DFT results

HfO2 in the polar orthorhombic Pca2₁ phase with Sr on 6.25% of the cation sublattice, layered by filling adjacent cation planes ⊥ b in turn, and charge-compensating vacancies on 3.12% of O sites, fully relaxed Hf30Sr2O62 supercell, single-domain, x_1 along the long axis and x_3 along P, with P referenced to fluorite | DFT-LDA (remark: not checked against measurements) | stiffness coefficient C11 370 GPa | stiffness coefficient C22 369 GPa | stiffness coefficient C33 386 GPa | stiffness coefficient C23 133 GPa | stiffness coefficient C13 122 GPa | stiffness coefficient C12 149 GPa